DFT results

Compound  Symmetry  Case  Method  Shortest Cu–Cu distance [Å]
Pb4CuMg7  Fd-3m  dopants on mutually distant sites  PBEsol  5.839